We ran r²SCAN on the orthorhombic Cu₂GeTeSe₂(101) surface [Imm2, no. 44] (remark: on the TeSe2 side of (101), next to Se and Te) and found that its r2SCAN activation energy for H₂ dissociation from the gas phase is 1.2 eV, its r2SCAN TS energy for H₂ dissociation relative to the gas-phase molecule and clean surface is 1.20 eV and its final-state energy for H₂ dissociation onto adjacent sites (r2SCAN) is 0.61 eV.
We ran r²SCAN on the orthorhombic Y₃P₂S(103) surface [Immm, no. 71] (remark: on (103), next to P and Y) and found that its r2SCAN activation energy for H₂ dissociation from the gas phase is 1.543 eV, its kinetic barrier to dissociation of surface-bound H₂ with the r2SCAN meta-GGA is 1.72 eV, its r2SCAN TS energy for H₂ dissociation relative to the gas-phase molecule and clean surface is 1.54 eV and its final-state energy for H₂ dissociation onto adjacent sites (r2SCAN) is 1.36 eV.
When the (111) surface of MnP-type NiSi [Pnma] is calculated with r²SCAN (remark: on (111), with the saddle 0.50 eV below the gas), the r2SCAN activation energy for H₂ dissociation from the gas phase is 0 eV.
When a (0001)-oriented surface of rhombohedral yttrium nitride (Y₂N) [R-3m, no. 166] is calculated with r²SCAN (remark: on (0001), nearest to Y), the r2SCAN activation energy for H₂ dissociation from the gas phase is 0.274 eV and the r2SCAN TS energy for H₂ dissociation relative to the gas-phase molecule and clean surface is 0.27 eV.
When the monoclinic CuGe₂As₃(101) surface [Cc, no. 9] is calculated with r²SCAN (remark: on the second side of (101), nearest to As and Ge), the r2SCAN activation energy for H₂ dissociation from the gas phase is 0.266 eV, the kinetic barrier to dissociation of surface-bound H₂ with the r2SCAN meta-GGA is 0.39 eV and the r2SCAN TS energy for H₂ dissociation relative to the gas-phase molecule and clean surface is 0.27 eV.
When the anti-ThCr2Si2-type La₂BiO₂(103) surface is calculated with r²SCAN (remark: on (103), next to Bi and La), the r2SCAN activation energy for H₂ dissociation from the gas phase is 0.988 eV and the r2SCAN TS energy for H₂ dissociation relative to the gas-phase molecule and clean surface is 0.99 eV.
We ran r²SCAN on the (310) surface of Zr4N5 [I4/m] (remark: on (310), next to N and Zr) and found that its r2SCAN activation energy for H₂ dissociation from the gas phase is 0.087 eV, its kinetic barrier to dissociation of surface-bound H₂ with the r2SCAN meta-GGA is 0.23 eV, its r2SCAN TS energy for H₂ dissociation relative to the gas-phase molecule and clean surface is 0.09 eV and its final-state energy for H₂ dissociation onto adjacent sites (r2SCAN) is -0.44 eV.
We ran r²SCAN on a (100)-oriented surface of monoclinic Zr₄Cu₂In₅ intermetallic [C2/m, no. 12] (remark: on (100), next to Zr) and found that its r2SCAN activation energy for H₂ dissociation from the gas phase is 0.13 eV, its kinetic barrier to dissociation of surface-bound H₂ with the r2SCAN meta-GGA is 0.30 eV and its r2SCAN TS energy for H₂ dissociation relative to the gas-phase molecule and clean surface is 0.13 eV.
When a (110)-oriented surface of tetragonal hafnium nitride (Hf₂N) [P4₂/mnm, no. 136] is calculated with r²SCAN (remark: on (110), with the saddle 0.33 eV below the gas), the r2SCAN activation energy for H₂ dissociation from the gas phase is 0 eV.